DFT results

Sn$_3$AuNi(100) slab [P2$_1$/c], d$_{slab}$ = 13.1 Å by HISS (remark: doubtful) -> near-Fermi-level density of states (DOS, window half-width ≈ 0.2 eV) 0.333 states/eV per atom
PdTa$_5$(010) slab [Cmmm], d$_{slab}$ = 6.7 Å by r2SCAN meta-GGA (remark: doubtful) -> near-Fermi-level density of states (DOS, window half-width ≈ 0.2 eV) 1.272 states/eV per atom